DFT results

compound, space group, system, theory, remark, result
alpha-gallium nitride, -, "F-on-N substitution complexed with a Li-on-Ga substitution (F_N–Li_Ga), Q = +1, S = 1/2, point group ~Cs", DFT-HSE06, -, total spin population on the F atoms 0.00 electrons; total spin population on the Ga atoms -0.02 electrons; total spin population on the Li atoms 0.03 electrons; total spin population on the N atoms 0.99 electrons
baddeleyite (zirconia), -, "F-on-O substitution complexed with a Hf-on-Zr substitution (F_O–Hf_Zr), charge state 0, total spin 1/2, O site with CN = 3 (avg. O–Zr 2.09 Å), point group ≈ C1", r2SCAN on HSE06 geometries, -, total spin population on the F atoms 0.04 electrons; total spin population on the Hf atoms 0.00 electrons; total spin population on the O atoms 0.26 electrons; total spin population on the Zr atoms 0.70 electrons
hafnium silicate (HfSiO₄), "I4₁/amd, tetragonal", "F-on-O substitution complexed with a P-on-Si substitution (F_O–P_Si), spin-1/2 center with charge -1 and roughly C1 symmetry", PBEsol on HSE06 geometries, this charge is never the stable one, total spin population on the F atoms 0.03 electrons; total spin population on the Hf atoms 0.09 electrons; total spin population on the O atoms 0.38 electrons; total spin population on the P atoms 0.46 electrons; total spin population on the Si atoms 0.04 electrons